Computed values

HISS gives the (110) half-Heusler HfPtPb surface (9.1 Å film) (remark: doubtful: it includes the strain energy of another functional's geometry) a surface energy per unit area of 1.76 J/m^2.

r²SCAN+SOC gives the (101) surface of ZrTiSn (P4/nmm) (10.6 Å film) a surface energy per unit area of 2.10 J/m^2.

HSE06 predicts that the (010) surface of HfNb2TiO8 (Imm2) (10.1 Å film) (remark: doubtful: it includes the strain energy of another functional's geometry) has a surface energy per unit area of 0.53 J/m^2.

HSEsol gives the (100) surface of TiPd3 (I4/mmm) (7.7 Å film) (remark: doubtful: it includes the strain energy of another functional's geometry) a surface energy per unit area of 2.11 J/m^2.

r²SCAN+SOC gives the (11-20) Ca4 Cl1 I1 N2 surface (R-3m, rhombohedral) (5.5 Å film) (remark: doubtful: it includes the strain energy of another functional's geometry) a surface energy per unit area of 0.90 J/m^2.

GGA-PBEsol predicts that the (010) Ag1 Cr1 Se3 Sn1 surface (Cmcm, orthorhombic) (14.4 Å film) has a surface energy per unit area of 0.28 J/m^2.

LDA gives the (110) Ge4 Ir1 Rh1 surface (I4_1/amd, tetragonal) (6.2 Å film) (remark: doubtful: it includes the strain energy of another functional's geometry) a surface energy per unit area of 1.32 J/m^2.

LDA predicts that the (010) Fe1 Ir5 surface (Cm, monoclinic) (5.4 Å film) (remark: doubtful: it includes the strain energy of another functional's geometry) has a surface energy per unit area of 4.00 J/m^2.

HSE06 gives the (010) Ir1 O8 V2 W1 surface (Imm2, orthorhombic) (9.9 Å film) (remark: doubtful: it includes the strain energy of another functional's geometry) a surface energy per unit area of 0.90 J/m^2.

PET-MAD-S 1.6 (machine-learned potential) predicts that the (001) Nb2 Ta8 Zr1 surface (C2/m, monoclinic) (7.1 Å film) has a surface energy per unit area of 2.78 J/m^2.

GGA-PBEsol predicts that the (010) Au3 In2 Sb1 surface (Cmcm, orthorhombic) (3.7 Å film) has a surface energy per unit area of 0.61 J/m^2.

GGA-PBEsol gives the (110) Ag2 Cd1 Se2 Si1 Te2 surface (Fmm2, orthorhombic) (9.1 Å film) a surface energy per unit area of 0.38 J/m^2.

PBEsol+SOC predicts that the (110) Cu1 Ni1 Rh1 Zn1 surface (F-43m, cubic) (4.1 Å film) (remark: doubtful: it includes the strain energy of another functional's geometry) has a surface energy per unit area of 1.84 J/m^2.

r²SCAN+D3(BJ)-ATM+SOC predicts that the (010) Ag2 S3 Te1 surface (Cc, monoclinic) (5.7 Å film) (remark: doubtful: it includes the strain energy of another functional's geometry) has a surface energy per unit area of 0.35 J/m^2.

r²SCAN+D3(BJ) predicts that the (100) surface of In2AlAs3 (C2) (12.6 Å film) has a surface energy per unit area of 0.83 J/m^2.

r²SCAN predicts that the (110) La1 Nb1 O4 surface (Cmc2_1, orthorhombic) (7.6 Å film) has a surface energy per unit area of 0.94 J/m^2.

r²SCAN gives the (111) surface of VCr (Fd-3m) (13.3 Å film) a surface energy per unit area of 3.45 J/m^2.

HSE06 predicts that the (010) Al1 O3 Sc1 surface (P2_1/m, monoclinic) (6.5 Å film) has a surface energy per unit area of 1.54 J/m^2.

rigid-ion Morse (force field) predicts that the (110) O1 Zn1 surface (I4cm, tetragonal) (4.5 Å film) has a surface energy per unit area of 1.02 J/m^2.

GGA-PBEsol gives the (010) Ca2 Mn2 N1 P2 surface (C2/m, monoclinic) (9.2 Å film) a surface energy per unit area of 1.72 J/m^2.

HSE03 predicts that the (110) surface of CaYRh2 (P4/mmm) (7.1 Å film) (remark: doubtful: it includes the strain energy of another functional's geometry) has a surface energy per unit area of 1.25 J/m^2.

r²SCAN+SOC gives the (11-20) Au2 Ga2 Hf1 La1 surface (P-6m2, hexagonal) (6.7 Å film) (remark: doubtful: it includes the strain energy of another functional's geometry) a surface energy per unit area of 1.45 J/m^2.

vdW-DF-cx predicts that the (11-20) surface of InBiTe2 (R-3m) (6.7 Å film) (remark: doubtful: it includes the strain energy of another functional's geometry) has a surface energy per unit area of 0.55 J/m^2.

HSE06 predicts that the (100) Mo4 Nb1 W1 surface (Cmm2, orthorhombic) (7.9 Å film) (remark: doubtful: it includes the strain energy of another functional's geometry) has a surface energy per unit area of 3.64 J/m^2.

HSE06 gives the (10-10) Ca2 Cd1 O3 surface (P-3m1, trigonal) (11.7 Å film) a surface energy per unit area of 1.87 J/m^2.

HSE06 predicts that the (001) surface of Zr2CoGe (P21/m) (6.9 Å film) (remark: doubtful: it includes the strain energy of another functional's geometry) has a surface energy per unit area of 1.75 J/m^2.

r²SCAN+D3(BJ) predicts that the (10-10) surface of MgCdZnSe3 (P63mc) (10.8 Å film) has a surface energy per unit area of 0.49 J/m^2.

GGA-PBEsol predicts that the (10-10) surface of PtAg5 (P-62m) (17.0 Å film) has a surface energy per unit area of 1.18 J/m^2.

PET-MAD-S 1.6 (machine-learned potential) predicts that the (10-10) surface of ZrIrP (P-62m) (11.0 Å film) has a surface energy per unit area of 2.30 J/m^2.

N12 predicts that the (11-20) Br1 F2 Rb1 surface (R-3m, rhombohedral) (4.6 Å film) (remark: doubtful: it includes the strain energy of another functional's geometry) has a surface energy per unit area of 0.07 J/m^2.

r²SCAN gives the (001) Ba2 Nb1 O4 surface (I4/mmm, tetragonal) (19.8 Å film) a surface energy per unit area of 0.48 J/m^2.

r²SCAN predicts that the (110) Ag8 Au1 surface (I4/mmm, tetragonal) (18.2 Å film) has a surface energy per unit area of 1.04 J/m^2.